First-principles data

| crystal | space group | case | method | lowest optical phonon frequency at Γ (imaginary shown as negative) [1/cm] |
|---|---|---|---|---|
| B1 ZrC | - | biaxial ε_∥ = +1.5%, (110) plane | HSE | 366.4 |
| GaNi₄Ti | F4̄3m, no. 216 | - | PET-OMat-S (machine-learned potential) | -67.63 |